compound, space group, theory, result
AcC2CsO6, C2/c, r²SCAN, shear modulus G 18.5 GPa; modulus of elasticity in tension 49.0 GPa; Poisson's ratio σ 0.32; theoretical density 4.76 g/cc; bulk modulus −V(∂P/∂V) 40.9 GPa; Ranganathan–Ostoja-Starzewski anisotropy index 4.6
Li4NiPdGe2, P-4m2, r²SCAN, formation energy from the elements -0.45 eV atom⁻¹
Eu2S3Tl, P-3m1, r2SCAN+rVV10, distance between the nearest europium and sulfur atoms 2.78 angstrom; distance between the nearest thallium and sulfur atoms 3.24 angstrom
CdGaIBr4, C2/m, r2SCAN+rVV10, V_zz at the I nucleus -48.2 ×10²¹ V/m²; η_Q(I) 0.25; I NQCC (absolute value) 802 MHz; position of the highest-frequency peak in the iodine NQR spectrum 238 MHz
F2IK, R-3m, r²SCAN, average electron effective mass 0.88 m₀
Sc2O2Te, P63/mmc, r²SCAN, average QTAIM atomic volume of Sc 9.6 Å3; average QTAIM atomic volume of O 13.9 Å3; average QTAIM atomic volume of Te 32.4 Å3
AlHLiO5P, P-1, r²SCAN, stiffness matrix element C11 242 GPa; stiffness matrix element C12 48.7 GPa; stiffness matrix element C13 50.7 GPa; stiffness matrix element C22 258 GPa; stiffness matrix element C23 71.2 GPa; stiffness matrix element C33 205 GPa
FrGdS3Zn, Cmcm, r2SCAN+rVV10, hole effective mass along a 0.50 m₀; hole mass parallel to the c-axis 3.9 m₀; m_h* along b 7.4 m₀